crystal, system, method, remark, "adsorption energy with surface reaction, referenced to the gas-phase molecule (exothermic negative) [eV]"
HfCp(NMe2)3 adsorbed on bare AlN(10-10), "coverage 0.59 per nm², reacted: split into HfC9H17N2 (on Al and N) and C2H6N (on Al), 1 Hf-N bond opened", ωB97M-V//r2SCAN+rVV10, not checked against measurements; other products may be lower, -5.45
BF₃/a-SiO₂ with 4.1 surface OH groups per nm², "coverage 0.69 per nm², reacted: split into BF2 (on O) and F (on Si), 1 B-F bond opened", rev-vdW-DF2//r2SCAN+rVV10, "the same calculation in r2SCAN+rVV10 missed its lab check; one small patch, and a learned potential made the glass; the surface is metastable, as it has a lower form; other products may be lower", -1.27